DFT results

Q: What does RPBE on rescaled rev-vdW-DF2 geometries give for Rh in place of one Mo atom 5.0 Å below the Si-terminated tetragonal MoSi2(112) surface (remark: the same calculation in rev-vdW-DF2 missed its lab check on pure metals)?
A: The substitutional formation energy E_form (Rh supplied by solid rhodium, Mo removed to solid molybdenum) is 0.45 eV.

Q: What does r2SCAN+rVV10 on rescaled rev-vdW-DF2 geometries give for Pt-doped Ir(111) (one substitutional Pt in the topmost layer) (remark: the same calculation in rev-vdW-DF2 missed its lab check on pure metals)?
A: The substitutional formation energy E_form (Pt supplied by solid platinum, Ir removed to solid iridium) is -0.34 eV and the energy of segregation from the corresponding site 4.4 Å deep to this site (negative if favorable) is -0.57 eV.

Q: What does BEEF-vdW on rescaled rev-vdW-DF2 geometries give for one Ga atom filling a monovacancy 2.2 Å beneath the W(110) surface (remark: the same calculation in rev-vdW-DF2 missed its lab check on pure metals)?
A: The ΔE_sub (Ga from GaH3(g) − 3/2 H2(g), W to W(s)) is -0.40 eV and the energy of segregation from the corresponding site 4.4 Å deep to this site (negative if favorable) is 0.14 eV.

Task: estimate the BEEF-vdW on rescaled rev-vdW-DF2 geometries result for B substituting for one Ti atom 4.6 Å beneath the Si/Ti-terminated (131) surface of C54 TiSi2 (shortest axis a, longest axis c, boron relaxes out of the lattice site) (remark: the same calculation in rev-vdW-DF2 missed its lab check on pure metals; metastable, as the impurity lies lower away from the site).
Answer: ΔE_sub (B from BH3(g) − 3/2 H2(g), Ti to Ti(s)) 3.81 eV

Q: What does rev-vdW-DF2 give for one Zn atom filling a monovacancy 5.2 Å beneath the Rh(110) surface (remark: this method missed its lab check on pure metals)?
A: The substitutional formation energy E_form (Zn supplied by solid zinc, Rh removed to solid rhodium) is -0.47 eV.

Q: What does RPBE on rescaled rev-vdW-DF2 geometries give for O_Co in CoAl(110) (Al/Co-terminated, site depth 0.2 Å) (structural relaxation displaces oxygen from the site) (remark: the same calculation in rev-vdW-DF2 missed its lab check on pure metals; metastable, as the impurity lies lower away from the site)?
A: The substitutional formation energy (O from H2O(g) − H2(g), Co to ferromagnetic solid Co) is 0.20 eV and the energy of segregation from the corresponding site 4.1 Å deep to this site (negative if favorable) is -1.96 eV.

Task: estimate the r2SCAN+rVV10 on rescaled rev-vdW-DF2 geometries result for H in place of one Si atom 6.1 Å below the Si-terminated CoSi2(111) surface (H sits at the side of the vacancy, whose formation is included) (remark: the same calculation in rev-vdW-DF2 missed its lab check on pure metals; the thin clean slab is slightly more stable with its upper planes slid).
Answer: substitution energy (H taken from gaseous ½ H2, Si returned to solid Si) 2.33 eV

Task: estimate the r2SCAN+rVV10 on rescaled rev-vdW-DF2 geometries result for Al-terminated NiAl(100) with one Ni atom 1.4 Å below the surface replaced by As (remark: the same calculation in rev-vdW-DF2 missed its lab check on pure metals; the clean slab may be magnetic; metastable, as the impurity lies over 1 eV lower away from the site).
Answer: incorporation energy of As in place of Ni (As supplied by gaseous AsH3 minus 3/2 H2, removed atom added to the ferromagnetic Ni crystal) 2.07 eV

Task: estimate the r2SCAN+rVV10 on rescaled rev-vdW-DF2 geometries result for Al-doped stepped Ru(10-15) (one dopant atom on the Ru site 0.8 Å below the surface) (remark: the same calculation in rev-vdW-DF2 missed its lab check on pure metals).
Answer: substitutional formation energy E_form (Al supplied by solid aluminum, Ru removed to solid ruthenium) -1.72 eV and energy of segregation from the corresponding site 3.9 Å deep to this site (negative if favorable) -0.91 eV

Q: What does rev-vdW-DF2 give for Si-terminated NiSi2(111) with one Ni atom 3.8 Å below the surface replaced by Nb (remark: this method missed its lab check on pure metals; a whole plane shifted sideways, so it may depend on the slab's size)?
A: The Nb-on-Ni substitutional formation energy E_form with chemical potentials from the elemental solids (Ni ferromagnetic) is 2.45 eV.

Task: estimate the r2SCAN+rVV10 on rescaled rev-vdW-DF2 geometries result for Al in place of one Rh atom 0.2 Å below the Al/Rh-terminated RhAl(110) surface (remark: the same calculation in rev-vdW-DF2 missed its lab check on pure metals).
Answer: substitutional formation energy E_form (Al supplied by solid aluminum, Rh removed to solid rhodium) 1.05 eV

Task: estimate the RPBE on r2SCAN geometries result for Pt at an Ta site in a-Ta4N5 (avg. over sites) (remark: not checked against measurements; a learned potential made the glass).
Answer: E_sub (vs. bulk Pt and bulk Ta) 1.96 eV